| Crystal | Symmetry | Case | Method | Remark | Result |
|---|---|---|---|---|---|
| α-cristobalite SiO2(101) with 4.9 single silanols per nm² | - | Ru atom (in a molecule with no bond to the surface; bonded to 10 C) of intact adsorbed (benzene)(1,3-cyclohexadiene)ruthenium, coverage 0.61 per nm² | PBEsol ΔSCF on r2SCAN+rVV10 geometries | its lab check passed, but had no case like this; its calibration, in a metal, may not carry over; less sure for a transition metal in a compound | core-level Ru 3d5/2 binding energy (from the vacuum level of the adsorbate-free surface, calibrated to one measured line) 285.48 eV |
| W (tungsten) | No. 229 | compressed along the [111] axis, cell otherwise free to relax | r²SCAN | past the first instability in r2SCAN | transverse strain (along [1-10], at 30% compressive strain) 12.7 % |
| gas-phase reaction Al(CH3CH(CH3)O)(CH3)2 + Si(OH)(NH2)3 → Al(CH3CH(CH3)O)(OSi(NH2)3)(CH3) + CH4 | - | second reactant: a molecular model of a silanol on nitride; surface modeled: silicon nitride | PBE0-D3(BJ)//ωB97X-D3(BJ) | not checked against measurements | activation enthalpy at 298 K (from separated reactants, singlet path) -41.2 kJ/mol |
| wz-AlN:Mg,Zr with 8.33% Mg and 8.33% Zr as percentages of all cation sites | - | (0001) film, +3% epitaxial strain, one Al40Mg4Zr4N48 SQS supercell, single-domain state | r2SCAN+rVV10 | not checked against measurements | piezoelectric constant e33 2.78 C/m²; piezoelectric constant e31 -0.52 C/m²; piezoelectric constant e15 -0.12 C/m²; piezoelectric constant e31,f of a clamped film -1.99 C/m² |
| gaseous HfS | - | name: hafnium monosulfide | B2GP-PLYP-D3(BJ)//ωB97X-D3(BJ) | not checked against measurements; includes a large, rough spin-orbit shift; spin-contaminated | vertical electron affinity 0.92 eV; adiabatic electron affinity 1.02 eV; anion vertical detachment energy 1.13 eV |
| elementary step cyclo[C(CH)CHCHCHCHCH]* + O* -> cyclo[C(C)CHCHCHCHCH]* + OH* on the Mo(110) surface | - | - | harmonic transition-state theory on r2SCAN+rVV10//rev-vdW-DF2 | the same calculation in rev-vdW-DF2 missed its lab check on barriers | log10 of the forward rate constant in s⁻¹ (200 °C, per site at unit coverages) -0.5; log10 of the forward rate constant in s⁻¹ (300 °C, per site at unit coverages) 1.9; log10 of the forward rate constant in s⁻¹ (400 °C, per site at unit coverages) 3.6; log10 of the backward rate constant in s⁻¹ (300 °C, per site at unit coverages) 9.4 |
| reaction Ru(C2H5)Cp(CO)2* + O* → Ru(C2H5)(CO)2* + cyclo[CH(O)CHCHCHCH]* on Ru(10-15) | - | - | rev-vdW-DF2 | this method puts whole depositions too far uphill | reaction energy (each species adsorbed separately) -0.48 eV |
| H interstitial near the interface between HfO2/SiO2 and Si0.75Ge0.25(001) strained to Si | - | 0.6 Å into the amorphous SiO2 from interface 4, the lower (001) face of Si0.75Ge0.25 against SiO2, bonded to 2 Si at charge +1, bonded to 1 Si at charge -1 | r²SCAN | one site in one model; a lower state of another sort isn't counted; its depth differs with its charge; the same calculation in HSE06 missed its lab check | effective correlation energy U (charge 0) -0.45 eV |
| HfZrO4 | P21 | N on O's site, an ordered alloy, on the 2a site with 2 Zr + 1 Hf + 1 O neighbours at a mean 2.21 Å | G0W0 from r2SCAN + r2SCAN relaxation energies | a charge may not be stable; an unsure finite-size correction; the carriers may be the host's own; the host's gap may be too narrow; not converged with the cell's size; not checked against measurements | transition level above valence band (+5/+4) 0.09 eV |
| chlorine adatom on chlorine-precovered rhodium (111) (7.0 × 10¹⁴ preadsorbed atoms/cm²) | - | 1.01 nm² of surface per periodic cell | RPBE//rev-vdW-DF2 | the same calculation in rev-vdW-DF2 missed its lab check on clean surfaces | adsorption energy (negative if bound) -1.82 eV; change in adsorption energy from the clean surface (positive if weaker) 1.14 eV |
| gaseous SiCl2(thf)⁻ | - | doublet, in loosely held pieces, anion of: dichloro(tetrahydrofuran)silicon | ωB97X-D3(BJ) | - | shortest Si-Cl distance 2.208 Å; Si-O distance 4.886 Å |
| amorphous mixed oxide of indium, gallium and zinc in the atomic proportions 1:2:1 | - | O atom (bonded to 2 Ga and 1 Zn; 3.49 Å from the defect) at an O vacancy holding one H (charge -1; as H on metal; the missing O was bonded to 1 Ga and 3 Zn; nearest metals Zn at 1.7 Å, Zn at 1.8 Å, Zn at 2.3 Å, Ga at 2.8 Å and In at 3.5 Å) | r²SCAN | not checked against measurements; a learned potential made the glass; metals trap two of the electrons, and in HSE06 such forms are almost never as stable as charge +1; without the cell's charged background, about 0.2 eV higher per unit of positive charge; with the core hole its sign may differ | initial-state O 1s binding-energy shift (relative to its element's mean in the defect-free film) 0.27 eV; initial-state O 1s binding-energy shift (relative to the same atom without the defect) -0.10 eV |
| orthorhombic Pca2_1 ZrO2 with Y and Ti on 6.25% and 3.12% of the cation sites and compensating V_O on 1.56% of the O sites | - | fully relaxed, single Zr29Y2TiO63 SQS | r2SCAN+rVV10 | - | effective coordination number of O 3.4; mean bond length of O 2.142 Å |
| gas-phase reaction PdCl2(PMe3)2 → PdCl2(PMe3) + PMe3 | - | - | ωB97M(2)//PBE0-D3(BJ) | not checked against measurements | bond dissociation enthalpy at 298 K 180.2 kJ/mol |
| an isolated pair of neutral F and Y atoms | - | lowest electronic state found, classical scattering by the repulsive part of the potential, by centre-of-mass energy | scalar-relativistic Hartree-Fock | not checked against measurements | momentum-transfer cross section (at 100 eV) 2.77 Å²; momentum-transfer cross section (at 300 eV) 1.68 Å²; momentum-transfer cross section (at 1000 eV) 0.838 Å²; momentum-transfer cross section (at 3000 eV) 0.375 Å² |
| HfF4(100) with a single HfF4 unit added | - | reaction HfBr* + F* + SiBr4(g) → HfBr2* + SiFBr3(g) at the added Hf atom (originally bonded to 6 F), simulation cell with a 1.52 nm² cross-section parallel to the surface | RPBE//r2SCAN+rVV10 | not checked against measurements | reaction energy of the ligand's uptake -0.11 eV |
| wurtzite Al0.67Sc0.33N doped with 16.7% B on the cation sites | - | fully relaxed, single Al24Sc16B8N48 SQS | HSE | the same calculation in r2SCAN+rVV10 missed its lab check | optical permittivity perpendicular to c 4.99; optical permittivity along c 5.08 |
| one V atom on free-standing graphene with a N-substituted C monovacancy (3 N atoms replacing the rim atoms) | - | - | HSE06+rVV10 on r2SCAN+rVV10 geometries | not checked against measurements; leaving the opening costs more | barrier to pass through the sheet from where it lands 2.87 eV |
| reaction Ir(MeCp)(chd)(g) + 63/2 N2O(g) → Ir(s) + 12 CO2(g) + 63/2 N2(g) + 15/2 H2O(g) | - | chd: 1,3-cyclohexadiene | RPBE//rev-vdW-DF2 | this method missed its lab check, putting depositions too far uphill | electronic reaction energy -77.59 eV; reaction free energy with each gas at 1 bar (200 °C) -92.34 eV; reaction free energy with each gas at 1 bar (300 °C) -95.12 eV; reaction free energy with each gas at 1 bar (400 °C) -97.96 eV |
| RuAl(001)/BaTiO3(001)/RuAl(001) capacitor (P4mm film, Ru-terminated electrodes) under short-circuit boundary conditions | - | 16 cation planes thick, ending in TiO2 below and BaO above, CsCl-type RuAl strained to fit the film, abrupt single-domain model, polarized away from the top interface, planes counted from the interface that the polarization points away from | r2SCAN+rVV10 | not checked against measurements; the electrode is strained by up to 5.9% | density of states at the Fermi level in cation plane 1 0.080 per eV per cation; density of states at the Fermi level in cation plane 2 0.13 per eV per cation; density of states at the Fermi level in cation plane 3 0.0021 per eV per cation; density of states at the Fermi level in cation plane 4 0.060 per eV per cation; density of states at the Fermi level in cation plane 5 0.00077 per eV per cation; density of states at the Fermi level in cation plane 6 0.056 per eV per cation |
| polar orthorhombic (Pca21) HfO2 with Mo on 12.5% of the cation sites and compensating vacancies on 6.25% of the cation sites | - | stress-free, one quasi-random Hf26Mo4O64 cell | r²SCAN | not checked against measurements; the cell is held, and may deform if free | mean optical permittivity 4.91 |
| amorphous indium gallium oxide with an atomic In:Ga ratio of 1:5 | - | O atom (bonded to 3 Ga; 3.12 Å from the defect) at an O vacancy (charge 0; the missing O was bonded to 3 Ga; nearest metals Ga at 1.5 Å, Ga at 1.6 Å, Ga at 2.2 Å, Ga at 3.5 Å and Ga at 3.9 Å) | HSE06 on r2SCAN geometries | such values missed their lab check; a learned potential made the glass | quadrupole coupling C_Q of ¹⁷O 4.67 MHz |
| Hf0.5Zr0.5O2/SiO2 (IL)/Si(001) | - | Si atom (bonded to 2 O at 1.62 to 1.65 Å and 2 Si at 2.38 to 2.40 Å; 0.3 Å into the Si from the Si/SiO2 interface at the channel's lower face) in a stack | HSE06 ΔSCF | atoms' shifts narrowly missed their lab check; one small model of the interface; the frozen core made Si's shifts 12% too large in test molecules | core-level Si 2p binding-energy shift (relative to the mean line inside the Si) 1.81 eV |
| an isolated pair of neutral S and Xe atoms | - | lowest electronic state found | scalar-relativistic r2SCAN | - | highest occupied orbital energy (3.25 Å apart) -6.16 eV |
| wurtzite AlN with Ca on 16.7% of the cation sites and Si on 16.7% of the cation sites | - | stress-free, one quasi-random Al32Ca8Si8N48 cell, single domain | r2SCAN+rVV10 | functionals disagree widely | clamped-ion piezoelectric constant e33 -0.46 C/m²; internal-strain part of the piezoelectric constant e33 1.51 C/m² |
| amorphous indium gallium oxide with an atomic In:Ga ratio of 1:1 | - | Ga atom (bonded to 4 O; 3.83 Å from the defect) at interstitial H (charge -1; as H on metal; nearest metals In at 1.9 Å, In at 2.3 Å, In at 2.7 Å, In at 3.2 Å and Ga at 3.4 Å) | HSE06 on r2SCAN geometries | such values missed their lab check; a learned potential made the glass; usually not the lowest form at this charge | quadrupole coupling C_Q of ⁷¹Ga 14.3 MHz |
| reconstruction of the clean β-phase Ga2O3 (010) face, after HF adsorption (10.2 molecules nm⁻²) | - | simulation cell with a 1.37 nm² cross-section parallel to the surface | r2SCAN+rVV10 | a rebuilt layer, which a real surface needn't reach | highest occupied level of the slab's upper half (relative to vacuum) -8.22 eV; lowest unoccupied level of the slab's upper half (relative to vacuum) -3.76 eV |
| GaN:Se (P6_3mc, N_Se = 6.1×10²⁰ cm⁻³, substitutional on 1.39% of the N sublattice) | - | periodic dopants in charge state q = 0, undoped lattice parameters from r2SCAN, w/o SOC | LAK on r2SCAN geometries | not checked against measurements | number of free electrons per dopant 1 |
| Ge–O bond cleavage in Ge(OH)F2-OGe(OH)3 (a cluster model of GeO2) by HF in aqueous solution | - | 3 extra explicit H2O, [etchant] = 1 M, associative pathway | ωB97M-V/SMD//B3LYP-D4 | this method missed its lab check; in ωB97M-V/SMD it lies below a neighboring minimum, so is no barrier from that side | Gibbs energy of the first transition state relative to the separated reactants (Ge-F forms and H transfer, 25 °C) 16.8 kJ/mol; Gibbs energy of the third transition state relative to the separated reactants (H transfer, 25 °C) -15.0 kJ/mol; Gibbs energy of the fourth transition state relative to the separated reactants (H transfer, 25 °C) -7.7 kJ/mol |
| (0001) facet of a graphite crystal | - | one impact of a neutral 5 eV Ar atom, 45° off-normal incidence, aimed along a line 1.26 Å from one top-layer C atom and 0.43 Å from another, substrate temperature 0 K, depths relative to the highest substrate atom, negative above it | r2SCAN molecular dynamics | one trajectory, not a mean | depth of the projectile (at 1.3 fs) -3.37 Å; depth of the projectile (at 15.6 fs) -2.88 Å; depth of the projectile (at 28.6 fs) -2.46 Å; depth of the projectile (at 44.2 fs) -2.10 Å; depth of the projectile (at 62.4 fs) -2.03 Å; depth of the projectile (at 80.6 fs) -2.22 Å |
| atomic F adsorbed on Si-terminated C54-TiSi2(111) | - | - | rev-vdW-DF2 | this method missed its lab check | adsorption energy (negative if bound) -5.02 eV; formation energy (against HF(g) and H2(g)) -1.13 eV |
| free pair of neutral nitrogen and bismuth atoms | - | lowest electronic state found, head-on collision, vs. center-of-mass energy | scalar-relativistic ωB97M-V | not checked against measurements | distance of closest approach (at 1000 eV) 0.4918 Å; distance of closest approach (at 3000 eV) 0.3273 Å |